Calculated properties

Q: What does r2SCAN give for Pt$_{3}$Li$_{4}$O$_{8}$ (space group R$\bar{3}$m, No. 166)?
A: The volume is 10.6 Å³ per atom.

Q: What does r2SCAN+rVV10 give for SrCs$_{2}$Cl$_{4}$ (space group Pbam, No. 55)?
A: The volume is 36.9 Å³ per atom.

Task: estimate the r2SCAN+rVV10 result for Cu$_{2}$BiSe$_{3}$ (space group C2/m, No. 12).
Answer: volume 23.1 Å³ per atom

Task: estimate the r2SCAN result for Rh$_{4}$ScCa (space group F$\bar{4}$3m, No. 216).
Answer: volume 16.8 Å³ per atom